DFT results

crystal & symmetry & system & theory & Bader charge on a single O atom at 1.6 Å from the defect centre [e] & Bader charge on a single O atom at 1.7 Å from the defect centre [e] & Bader charge on a single O atom at 2.5 Å from the defect centre [e] & Bader charge on a single O atom at 2.7 Å from the defect centre [e] & Bader charge on a single O atom at 2.9 Å from the defect centre [e] & Bader charge of one O atom 3.0 Å from the defect center (lower value of the 2 types at that distance) [e] \\
\hline
monoclinic HfO2 & P21/c & Ca on Hf's site next to interstitial Cu, charge -1 & r2SCAN & -1.26 & -1.29 & -1.29 & -1.35 & -1.35 & -1.37 \\